Computed values

crystal  symmetry  case  functional  computed smallest valence-to-conduction band separation at the same k-point [eV]  experiment
Cs2ZnGe3Se8  P212121  on the r2SCAN+rVV10 structure  HSE  2.33  band gap = 2.31 eV (orthorhombic)
NbBr5  P-1  -  r²SCAN0  3.57  -
ThO2  Fm-3m  -  r²SCAN0  7.28  optical gap = 6.0 eV (approximate value)
rhodium sesquioxide (Rh$_{2}$O$_{3}$)  R-3c  -  HSEsol  2.73  Rh2O3 (III, Pbca): band gap = 1.2 eV